Calculated properties

[a mean-field microkinetic model on optB88-vdW//rev-vdW-DF2 (worse than guessing on published processes)] three-step thermal ALD of TiAl on aluminum-terminated γ-phase TiAl(110) with TiCl₄, AlI₃ and H₂ dosed in that order, doses: 10 Pa for 2 s then 100 Pa for 10 s then 100 Pa for 10 s, with 5 s purges (remark: this model missed its lab check; saturation is unsure, as dense layers rebuild the surface; etching; that may be false, as this functional puts deposition too far uphill; the amount may depend on the film's assumed reach): net Al growth per cycle (400 °C) = -7.5 atoms/nm², net Ti growth per cycle (400 °C) = -7.5 atoms/nm²